First-principles data

Task: estimate the r²SCAN result for Si at the hcp Ru (21-31) twin grain boundary (ground-state solute position, one solute per 0.93 nm² of boundary).
Answer: nearest Ru neighbor distance of the Si solute 2.35 Å, Bader charge of the Si solute 0.57 e and Voronoi polyhedral volume of the Si solute atom 13.2 Å³